Simulation summary

BiZr4Te3 [Pmmn] by r2SCAN+rVV10 => net spin moment 0.00 μ_B/atom